DFT results

H at the coincidence interface of Ir(111) with N-terminated WC-type TaN(0001), one solute atom per 1.02 nm², matched at 16:13 surface cells, rotated by 13.9°, TaN strained by 2.7% and 2.7%; r2SCAN meta-GGA (remark: not checked against measurements; an idealized interface, with no sites tried inside the TaN; the fracture surfaces are metastable); energy to move a solute from an interstitial site in bulk Ir to the Ir fracture surface (negative if bound): -1.60 eV